DFT results

We ran PBE0-D3(BJ)/SMD//B3LYP-D4 with no outer waters and a literature proton hydration energy on the aqueous deprotonation step [Ge(C6H5O7)(OH)2(H2O)]⁻ → [Ge(C6H4O7)(OH)2(H2O)]²⁻ + H⁺ (ligand, in any protonation state: citrate) (remark: the same calculation in ωB97M-V/SMD missed its lab check; the method's mean absolute error on like measurements is 4.1 log units) and found that its acidity constant pK_a at 25 °C is 8.1.
When the aqueous-phase deprotonation step [Cu(C6H6O7)(H2O)3] → [Cu(C6H5O7)(H2O)3]⁻ + H⁺ (ligand, in any protonation state: citrate) is calculated with LC-ωPBE-D3(BJ)/SMD//B3LYP-D4 with no outer waters and a literature proton hydration energy (remark: the same calculation in ωB97M-V/SMD missed its lab check; the method's mean absolute error on like measurements is 4.1 log units), the acidity constant pK_a at 25 °C is 5.9.
When the aqueous-phase deprotonation step [Zr(HPO4)(OH)2(H2O)3] → [Zr(HPO4)(OH)3(H2O)2]⁻ + H⁺ (ligand, in any protonation state: phosphate) is calculated with ωB97M-V/SMD//B3LYP-D4 with no outer waters and a literature proton hydration energy (remark: this method missed its lab check; the method's mean absolute error on like measurements is 4.1 log units), the acidity constant pK_a at 25 °C is 2.2 and the standard Gibbs free energy change for the reaction at 25 °C is 12.4 kJ/mol.
We ran ωB97M-V/C-PCM//B3LYP-D4 with no outer waters and a literature proton hydration energy on the aqueous equilibrium [CaF(H2O)7]⁺ ⇌ [CaF(OH)(H2O)6] + H⁺ (remark: the same calculation in ωB97M-V/SMD missed its lab check) and found that its acidity constant pK_a at 25 °C is 16.2.